DFT results

## Nb5SiAs2 [I4/mcm]
DFT (r2SCAN) results
shortest Nb–Nb distance: 2.56 Å
shortest Si–Si distance: 2.56 Å
nearest-neighbour bond length d(Nb–Si): 2.65 Å
nearest-neighbour bond length d(Nb–As): 2.66 Å

## Ba2Zn2In [Immm]
DFT (r2SCAN) results
nearest-neighbour bond length d(Zn–In): 2.75 Å
nearest-neighbour bond length d(Ba–Zn): 3.51 Å

## CrCo14Ni [P4/mmm]
DFT (r2SCAN) results
magnetization M: 1.42 μ_B/atom

## C16H14Cl2CuN4S2 [P2_1/c]
r2SCAN+rVV10 results
local magnetic moment on Cu: 0.57 μB
local magnetic moment on Cl: 0.09 μB

## La6Bi2PTe3 [C2/m]
r2SCAN+rVV10 results
tellurium 5p density of states at the Fermi energy per eV per tellurium atom: 0.059

## Cs2CaPuI6 [Fm-3m]
hybrid DFT (HSE06) results
calculated min. direct gap: 1.61 eV

## Mn3Sn2Ge [P6/mmm]
DFT (r2SCAN) results
ε″ (interband, 0.5 eV): 23
ε″ (interband, 0.75 eV): 29
ε″ (interband, 1 eV): 24
ε″ (interband, 1.25 eV): 23
ε″ (interband, 1.5 eV): 22
ε″ (interband, 2 eV): 21

## CsSn2Cl5 [I4/mcm]
r2SCAN+rVV10 results
splitting of the top two valence bands: 0.00 eV

## BeAsBr [Cmcm]
r2SCAN+rVV10 results
m*_h,a: 0.28 m0
hole effective mass along the b axis: 1.8 m0
effective hole mass along the crystallographic c axis: 1.9 m0

## Na3LaSc2Se6 [C2/m]
r2SCAN+rVV10 results
b-axis electron effective mass: 0.64 m0
electron effective mass m* along a direction tilted 6° from the reciprocal axis a*: 0.70 m0
electron effective mass in a direction tilted 6 degrees from the c axis: 1.0 m0

## Sr4MnPdO8 [Cmmm]
r2SCAN+U results
magnetization: 0.20 T
spin polarization at the Fermi level: -51 %

## Y2OSe2 [Pnma]
DFT (r2SCAN) results
average QTAIM charge of Y: 2.07 e
average QTAIM charge of O: -1.43 e
average QTAIM charge of Se: -1.36 e

## In3Ga12Sn [P4/mmm]
DFT (r2SCAN) results
L* (CIELAB colour): 96
CIE a*: 0.00
b* coordinate in CIELAB colour space: 0.00
C*: 0.00

## Ni2Zn2Ge [P-3m1]
DFT (r2SCAN) results
calculated energy band gap: 0.00 eV

## Ba3Au2Sn2 [C2/m]
DFT (r2SCAN) results
barium 5d density of states at the Fermi energy per eV per barium atom: 0.49
gold 5d density of states at the Fermi energy per eV per gold atom: 0.062
tin 5s density of states at the Fermi energy per eV per tin atom: 0.021
tin 5p density of states at the Fermi energy per eV per tin atom: 0.82

## VPd4Au3 [I4/mmm]
DFT (r2SCAN) results
calculated energy band gap: 0.00 eV

## BaSr2S3 [Immm]
r2SCAN+rVV10 shifted to the HSE06 gap results
direct absorption onset at α = 1 μm⁻¹: 3.53 eV
calculated absorption onset energy minus bandgap: 0.25 eV
direct absorption onset at α = 10 μm⁻¹: 3.94 eV
α_direct at λ = 589 nm: 0.00 per μm
η_max of an ideal 0.5 μm thick solar cell (direct transitions only): 1.1 %

## RbEu2Br5 [I4/mcm]
r2SCAN+rVV10 results
local magnetic moment on Eu: 6.90 μB

## TlO(OH) [Pmn2_1]
DFT (r2SCAN) results
splitting of the top two valence bands: 0.00 eV

## Zr10IrSb5 [I422]
DFT (r2SCAN) results
Sb 5p electron count per atom (filled states): 3.6
centre of gravity of the occupied Sb 5p states with respect to the Fermi energy: -3.76 eV

## SrCuMnSe3 [P2_1/m]
DFT (r2SCAN) results
⟨V_Bader⟩(Sr): 19.2 Å^3
⟨V_Bader⟩(Cu): 13.1 Å^3
⟨V_Bader⟩(Mn): 11.7 Å^3
⟨V_Bader⟩(Se): 30.7 Å^3

## TiBiSb [Ima2]
DFT (r2SCAN) results
worst-axis ρ_0λ: 70.7 ×10⁻¹⁶ Ω m²

## Mg4Mn5Te3O18 [C2/c]
r2SCAN+U shifted to the HSE06 gap results
zero-frequency electronic refractive index: 1.86
clamped-ion dielectric permittivity ε(∞): 3.46
589 nm refractive index: 1.90
long-wavelength refractive-index anisotropy: 0.022
refractive-index anisotropy at 589 nm: 0.028
direct absorption onset at α = 1 μm⁻¹: 3.34 eV

## Hf2GeSb3 [P-4m2]
DFT (r2SCAN) results
unsigned quadrupole coupling constant (QCC) of Ge: 79.3 MHz
highest ν_NQR(Ge): 13.2 MHz